Calculated properties

r2SCAN ΔSCF run on a-InGaZnO4 at a low density of 5.24 g/cm³, Zn atom (neighbours O at 1.89, 1.90 and 1.99 Å; nearest metal In at 3.30 Å; 2.07 Å from the defect) at an O vacancy (charge +2; the missing O was bonded to 1 Ga and 2 Zn; nearest metals Zn at 2.1 Å, Zn at 3.1 Å, Zn at 3.3 Å, Zn at 3.4 Å and In at 3.4 Å) (remark: not checked against measurements; a learned potential made the glass; includes a lasting rearrangement of the glass; without the cell's charged background, about 0.2 eV higher per unit of positive charge) finished: Zn 2p core-level shift (CLS) from the mean Zn binding energy in the pristine film = 1.28 eV